DFT results

Q: What does BEEF-vdW on rescaled rev-vdW-DF2 geometries give for F diffusion from a deeper to a shallower site at Al/Ir-terminated IrAl(110) (the most weakly bound atom of an adsorbed layer of 5.9 F atoms/nm² (3 per cell), with the others left on the surface, from its most stable site up to 2.15 Å deep to that on the surface) (remark: not checked against measurements; a whole plane shifted sideways, so it may depend on the slab's size; the saddle leads to a state with another adatom moved)?
A: The overall barrier (without zero-point energy) is 0.03 eV.

Q: What does r2SCAN with a full core hole give for the O atom (of those within 4 Å) whose 1s level changes most at an O vacancy (charge +2) in a-InZnO (In:Zn = 1:1) (remark: such values missed their lab check; a learned potential made the glass; some sites aren't minima in HSE06; some sites include a lasting rearrangement of the glass)?
A: The shift of the centroid of the O K-edge absorption (relative to the same atom without the defect, mean over 32 sites) is -0.05 eV, the shift of the centroid of the O K-edge absorption (relative to the same atom without the defect, lowest of 32 sites) is -0.72 eV, the shift of the centroid of the O K-edge absorption (relative to the same atom without the defect, highest of 32 sites) is 0.40 eV, the scatter (1σ) of the shift of the centroid of the O K-edge absorption (over 32 sites) is 0.25 eV, the shift of the centroid of the O K-edge absorption (relative to the same atom without the defect, mean over the 9 sites where it's bonded to 2 In and 2 Zn) is -0.05 eV and the shift of the centroid of the O K-edge absorption (relative to the same atom without the defect, mean over the 4 sites where it's bonded to 3 In) is 0.13 eV.

Q: What does rev-vdW-DF2 give for an ordered monolayer of the alcohol C4H10O (R-OH → RO* + H*, R = butyl, H* on a surface anion) on pristine (100) face of MgO (3.25 molecules per nm², 2 per cell) (remark: this kind of calculation missed its lab check; such changes were mostly too negative; protons moved, so the layer isn't quite the equation's product)?
A: The change in work function on coating (the step in the vacuum level, with no band bending) is -0.05 eV.

Q: What does r2SCAN give for the Ru$_{\mathrm{Zn}}$ defect in orthorhombic ordered Mg$_{0.5}$Zn$_{0.5}$O [Pmc2$_{1}$, #26] (an ordered alloy)?
A: The distance from the Ru atom to its nearest neighbour, O (charge +3) is 1.81 Å, the displacement of the Ru atom from the lattice site (charge +3) is 0.31 Å, the distance from the Ru atom to its nearest neighbour, O (charge +2) is 1.89 Å, the displacement of the Ru atom from the lattice site (charge +2) is 0.36 Å, the distance from the Ru atom to its nearest neighbour, O (charge 0) is 2.06 Å and the displacement of the Ru atom from the lattice site (charge 0) is 0.32 Å.